Task: estimate the rev-vdW-DF2 result for MoCl5 adsorbed on Mo(110) precovered with 5.3 H per nm² (1.12 nm² cell) (remark: it may split as it lands).
Answer: shortest bond from adsorbate Mo to surface Mo 2.55 Å, shortest bond from adsorbate Cl to surface Mo 2.50 Å and longest Mo-Cl bond length within the adsorbate 2.82 Å

Q: What does rev-vdW-DF2 give for MoO(NH2)Cl4 adsorbed on the Mo/N-terminated (001) surface of β-Mo2N (remark: some starts fell apart, so it may be short-lived)?
A: The shortest bond from adsorbate Mo to surface Mo is 2.65 Å, the shortest bond from adsorbate Cl to surface Mo is 2.44 Å, the shortest bond from adsorbate N to surface Mo is 2.12 Å, the shortest bond from adsorbate O to surface Mo is 2.05 Å, the longest Mo-Cl bond length within the adsorbate is 2.61 Å and the Mo-N bond length within the adsorbate is 2.10 Å.